| crystal | case | theory | remark | O 1s core-level shift excluding final-state screening, relative to the same line of the substrate [eV] |
|---|---|---|---|---|
| hydroxylated monoclinic HfO2 (-111) facet with 2.3 terminal OH and 2.3 μ-OH groups per nm² | O atom (bonded to O and 2 Hf of the surface) of adsorbed atomic O, coverage 0.76 × 10¹⁴ cm⁻² | r²SCAN ΔSCF on r²SCAN+rVV10 geometries | its lab check passed, but had no case like this | 1.95 |